Simulation summary

crystal, space group, case, functional, remark, activation energy of diffusion with equilibrium vacancies [eV], diffusion activation energy at constant vacancy concentration [eV]
Al, Fm-3m, "W migration by the vacancy mechanism, on Al's site, paired with a vacancy of Al", r²SCAN, this method missed its lab check on differences between solutes, 3.43, 2.70